First-principles data

GGA-PBEsol gives polar o-Hf0.5Zr0.5O2 co-doped on the cation sublattice with Sc (12.5%) and Nb (12.5%) (stress-free, one quasi-random Hf12Zr12Sc4Nb4O64 cell, uniform polarization reversal with the polar and spacer layers swapping roles) (remark: the same calculation in r2SCAN+rVV10 missed its lab check; another path to the same state is lower; real films switch at far lower fields) an intrinsic coercive field from the path's steepest slope (forward) of 13.1 MV/cm and an intrinsic coercive field from the path's steepest slope (backward) of 13.5 MV/cm. ωB97X-D3(BJ) predicts that the gas-phase ligand exchange Nb((CH3)3CN)(N(CH3)2)3 + SiH2Cl2 → Nb((CH3)3CN)(N(CH3)2)2Cl + SiH2ClN(CH3)2 has a Nb-Cl distance (new bond in the first product) of 2.36 Å, a Nb-Cl Mayer bond order (new bond in the first product) of 0.91, a Hirshfeld charge on the Nb in the first product of 0.74 e, a Si-N distance (new bond in the second product) of 1.70 Å, a Si-N Mayer bond order (new bond in the second product) of 1.21 and a Hirshfeld charge on the Si in the second product of 0.36 e. scalar-relativistic CCSD(T) gives the isolated neutral Au–Hg diatomic system (lowest electronic state found, relative to the separate atoms) (remark: not checked against measurements) an interaction energy (0.45 Å apart) of 8236.8 eV, an interaction energy (0.9 Å apart) of 605.5 eV, an interaction energy (1 Å apart) of 381.9 eV, an interaction energy (1.1 Å apart) of 247.4 eV, an interaction energy (1.3 Å apart) of 106.3 eV and an interaction energy (1.4 Å apart) of 70.22 eV. LAK on r2SCAN geometries gives an O atom (bonded to 1 Ga and 2 Zn at 1.82 to 1.97 Å) (the higher in coupling of 2 such) in amorphous ternary oxide containing gallium and zinc in a mole ratio of 1 to 5 (defect-free, quenched sample 1) (remark: such values missed their lab check; a learned potential made the glass) a quadrupole coupling C_Q of ¹⁷O of 4.93 MHz. rev-vdW-DF2 gives the band of the O-H stretch of hydrogen-bonded OH bonded to Si (the 3rd highest in wavenumber of 3 such; one mode per cell) at the reacting site before the step O-H* + HfCl4 → O-HfCl3* + HCl on OH-terminated amorphous SiO2 (4.1 OH nm⁻²) (1.5 nm² cell) (remark: such values missed their lab check in r2SCAN+rVV10; one small patch, and a learned potential made the glass) a harmonic wavenumber of 3373 cm-1. r²SCAN predicts that an O atom (bonded to 2 In and 2 Zn; 3.65 Å from the defect) at an O vacancy (charge +2; the missing O was bonded to 3 In and 1 Ga; nearest metals Ga at 2.2 Å, In at 2.3 Å, In at 2.4 Å, In at 2.5 Å and Zn at 3.2 Å) in amorphous multicomponent oxide with In, Ga and Zn cations in a mole ratio of 3:1:2 (remark: not checked against measurements; a learned potential made the glass; without the cell's charged background, about 0.2 eV higher per unit of positive charge; with the core hole its sign may differ) has an initial-state O 1s binding-energy shift (relative to its element's mean in the defect-free film) of -0.07 eV and an initial-state O 1s binding-energy shift (relative to the same atom without the defect) of 0.23 eV. GGA-PBEsol predicts that N at the coincidence interface of Ru(0001) with N-terminated wurtzite AlN(000-1) (one solute atom per 0.76 nm², matched at 4:3 surface cells, rotated by 30°, AlN strained by 0.5% and 0.5%) (remark: not checked against measurements; an idealized interface, with no sites tried inside the AlN) has a segregation energy from an interstitial site in bulk Ru (negative if bound) (most stable site) of -0.43 eV. r2SCAN+rVV10 gives the reaction HfCpCl3 → Hf(C5H5)Cl2* + Cl* (HfCpCl3 = trichloro(cyclopentadienyl)hafnium) on a-WO3 surface (4.1 OH nm⁻²) representing the native oxide of tungsten (1.46 nm² cell) (remark: one patch of a glass that a learned potential made) a length of the new Hf-O bond in the product of 1.95 Å and a length of the new Cl-W bond in the product of 2.49 Å. GGA-PBEsol gives polar orthorhombic (Pca21) Hf0.5Zr0.5O2 ((101) film at 0% biaxial strain, one quasi-random Hf16Zr16O64 cell) (remark: not checked against measurements) a lattice constant a of 5.242 Å, a lattice constant b of 5.034 Å and a lattice constant c of 5.055 Å. PBEsol on HSE06 geometries gives the mean line of the regular Zn atoms inside the amorphous InGa3Zn2O8 in a stack of bilayer of a-HfO2 on top of a-InGa3Zn2O8 (remark: one small model of the interface) a standard deviation over atoms of the initial-state Zn 2p shift of 0.27 eV. r2SCAN + SOC + Boltzmann transport with a constant mean free path gives bcc Nb (r2SCAN structure) (remark: not checked against measurements) a transverse orbital magnetoresistance Δρ/ρ (averaged over three axes, with field times mean free path at 100 T nm) of 0.17 %, a transverse orbital magnetoresistance Δρ/ρ (averaged over three axes, with field times mean free path at 1000 T nm) of 9.2 %, a longitudinal orbital magnetoresistance Δρ/ρ (averaged over three axes, with field times mean free path at 100 T nm) of 0.079 % and a longitudinal orbital magnetoresistance Δρ/ρ (averaged over three axes, with field times mean free path at 1000 T nm) of 2.9 %. transition-state theory on RPBE with PBEsol's prefactor predicts that a single Ru adatom at a B step (with a triangular microfacet) of Ru(0001), with W in every third edge site (remark: the same calculation in r2SCAN+rVV10 missed its lab check on barriers; the added element's arrangement is assumed; the prefactor is assumed, and may be tenfold off) has a rate per path of descending the step by exchange (25 °C) of 0.0081 s⁻¹, a rate per path of descending the step by exchange (100 °C) of 7.2 s⁻¹, a rate per path of descending the step by exchange (250 °C) of 16000 s⁻¹ and a rate per path of descending the step by exchange (400 °C) of 1.2e+06 s⁻¹. optB88-vdW//rev-vdW-DF2 gives the reaction SiH2N(CH3)2* → SiHN(CH3)2* + H* on Mo(111) (remark: not checked against measurements) a reaction energy (each species adsorbed separately) of -0.18 eV. PBEsol on r2SCAN+rVV10 geometries gives a free-standing (100) slab of tetragonal (P42/nmc) HfO2 with 8 cation layers (indexed on a 3.6 × 3.6 × 5.2 Å cell, with 3 × (O added as a peroxide) on each face per 37 Å² cell) (remark: not checked against measurements; it may have no barrier to the lower form; rough, as the bare film leaves this phase; only metastable) an energy change from the bare film (per O added as a peroxide, taking up O2, negative if favorable) of 0.610 eV. HSE gives Hf_W defect in a free-standing 2H-WSe2 monolayer (remark: such values missed their lab check) a transition level above valence band (+1/0) of -0.09 eV, a transition level below conduction band (+1/0) of 2.17 eV, a transition level relative to the vacuum level (+1/0) of -5.57 eV, a transition level above valence band (0/-1) of 0.72 eV, a transition level below conduction band (0/-1) of 1.36 eV and a transition level relative to the vacuum level (0/-1) of -4.76 eV. rev-vdW-DF2//r2SCAN+rVV10 gives the etch reaction AlF3(s) + CO(g) → AlF3(CO)(g) of AlF3 (bulk) (R-3c) (remark: only r2SCAN+rVV10 has a lab check's verdict) an overall reaction energy per atom removed of 2.19 eV.